First-principles data

compound & system & theory & remark & nuclear quadrupole coupling constant C_Q of ¹⁷O [MHz] \\
\hline
InGaZnO4 in a low-density amorphous state at 4.75 g/cm³ & O atom (bonded to 1 In, 1 Ga and 1 Zn at 1.84 to 2.16 Å), quenched structure 3, no defects & r²SCAN with semicore states & such values missed their lab check; a learned potential made the glass & 4.22 \\